Computed values

| formula | system | functional | remark | ΔRA relative to the clean boundary [fΩ m²] | RA product [fΩ m²] | mean reflection coefficient for electrons arriving from the (3 -4 0) grain [%] | mean reflection coefficient for electrons arriving from the (2 -11 10) grain [%] | area-normalised Landauer conductance, G/A [×10¹⁵ S/m²] |
|---|---|---|---|---|---|---|---|---|
| S_i in bcc Mo at the asymmetric Σ75 GB (3 -4 0)/(2 -11 10), 52.2° | position 31 in the MLIP stability order of 93 sites (most stable = 1), coverage of 0.67 solute atoms per nm² | LAK + Landauer transport | the same calculation in r2SCAN missed its lab check on pure metals' clean boundaries; the solute changed the boundary's structure | 0.108 | 1.11 | 56.1 | 55.4 | 0.5032 |